First-principles data

## NiCu2Sn4 (space group C2/m), (001) surface, 10.3 Å film
HSE12 results
average DOS within approximately ±0.2 eV of the Fermi level: 0.275 states/eV per atom